First-principles data

| compound | functional | formation energy [eV per atom] |
|---|---|---|
| trigonal Mn3B7O13F boracite | r2SCAN+U | -2.62 |